Na2TlMnCl8 in P-1, no. 2 / r2SCAN+U+rVV10 / volume: 24.8 Å³/atom
KLi2AcCl6 in R3 / r2SCAN+rVV10 / volume: 23.5 Å³/atom
RbNa2Pu2O7 in Cmcm, no. 63 / DFT-r2SCAN / volume: 15.2 Å³/atom
Ta4GaC2As in P-6m2, no. 187 / DFT-r2SCAN / volume: 14.2 Å³/atom
TiPd2Au2 in C2/m, no. 12 / DFT-r2SCAN / volume: 15.9 Å³/atom
Fe4BiAs12 in Im-3 / DFT-r2SCAN / volume: 17.5 Å³/atom
CaLa2Sn9 in P4/mmm, no. 123 / DFT-r2SCAN / volume: 27.3 Å³/atom
PmCmV2O8 in I-4m2, no. 119 / DFT-r2SCAN / volume: 14.2 Å³/atom
Ta5W4Cu in P4/mmm, no. 123 / DFT-r2SCAN / volume: 16.5 Å³/atom
CuFe3(PO4)4 in Pm, no. 6 / r2SCAN+U / volume: 11.2 Å³/atom
Ca2Sc2Sn2O in I4/mmm / DFT-r2SCAN / volume: 23.1 Å³/atom
FeIr5Al6 in Cmmm, no. 65 / DFT-r2SCAN / volume: 13.1 Å³/atom
YFeF6 in R-3, no. 148 / r2SCAN+U / volume: 15.8 Å³/atom
Na3Pd3In2 in P-62m, no. 189 / DFT-r2SCAN / volume: 19.8 Å³/atom
KEu2CuS6 in Fddd, no. 70 / DFT-r2SCAN / volume: 24.1 Å³/atom
SnOF2 in P21, no. 4 / DFT-r2SCAN / volume: 12.5 Å³/atom